Computed values

compound	space group	case	functional	result
CaSi₆N₈	Imm2, orthorhombic	-	PBEsol	calculated density 3.021 g/cm³; average nearest-neighbor distance ⟨d_NN⟩ 1.763 Å; a-axis lattice constant 7.918 Å; length of lattice vector b 9.248 Å; lattice parameter c 4.814 Å; mean Ca-site bond distance (CN = 2) 2.367 Å
CdZnTe₂	P3m1, trigonal	-	HSE06	theoretical minimum direct band gap 1.700 eV
KCo₂Hg₉	P6/mmm, hexagonal	-	r2SCAN+rVV10	magnetic moment per atom 0.30 Bohr magnetons per atom
LiCa₂Ga	Fm3̄m, cubic	-	PBE+D3(BJ)	density of states within about 0.2 eV of the Fermi energy 0.564 states/eV per atom; Fermi velocity averaged over the Fermi surface 3.513 10⁵ m/s; Hill-averaged shear modulus G_H 24.04 GPa; E_Hill 57.33 GPa; single-crystal elastic constant C11 51.62 GPa; single-crystal elastic constant C12 20.80 GPa
LiMg₂Mn₃O₈	R3m, rhombohedral	-3.6% biaxial strain parallel to (0001)	PBEsol	density of states within about 0.4 eV of the Fermi energy 0.180 states/eV per atom; maximum site-projected spin moment 2.454 μ_B; energy difference ΔE with respect to the unstrained lattice 28.14 meV per atom; mean in-plane normal stress in the tension-positive convention -12.92 GPa
SnReS₄	P6̄m2, hexagonal	-	rVV10	ΔE_f -0.24 eV atom⁻¹
Ga8Se5S3	Cm	-1.2% biaxial strain in the (100) plane	r2SCAN+D3(BJ)	theoretical minimum direct band gap 1.817 eV
aluminum nitride	-	[112̄0] axis strained uniaxially by +2%	PET-MAD-S 1.6 (machine-learned potential)	lowest ω_opt(Γ) (< 0 if imaginary) 248.7 cm-1